Calculated properties

1. amorphous InGaZnO4, O atom (bonded to 2 In and 1 Zn; 2.91 Å from the defect) at an O vacancy holding two H (charge +2; as one H on metal and a hydroxyl; the missing O was bonded to 3 In and 1 Zn; nearest metals In at 2.0 Å, In at 2.3 Å, In at 2.4 Å, Zn at 2.4 Å and Zn at 3.0 Å): DFT (r2SCAN) (remark: such values missed their lab check; a learned potential made the glass) NQCC C_Q for ¹⁷O 5.11 MHz, quadrupole asymmetry parameter η 0.55